Simulation summary

Within r²SCAN, tetragonal NSn2Y4 (#139) is found to have a mean interband ε2 from 800 to 2500 nm of 16.